Computed values

compound  symmetry  case  theory  result
AlZn7Y2  P4mm  -  r2SCAN  cell volume per atom 17.9 Å3/atom
Au5Pd7  C2/m  (001) slab  r2SCAN  surface energy per unit area 1.59 J/m2
CuY16Se15S16  P1  -  r2SCAN  net magnetic moment μ 0.00 μ_B/atom
Ta3Se2  I4/mmm  (001) surface  rev-vdW-DF2  work function Φ 3.96 eV
C14 Ni3Ti2Si  -  (11-23) slab  r2SCAN  surface energy per unit area 2.43 J/m2
potassium orthonitrate  Pnma  -  HSE06  net magnetic moment μ 0.00 μ_B/atom
yttrium hexacyanocobaltate(III)  P63/mmc  -  HSE06  theoretical energy band gap 6.09 eV
Cr2Ti3Ge3  P63/mcm  -  PBEsol  shear elastic modulus 67 GPa; Young's modulus 177 GPa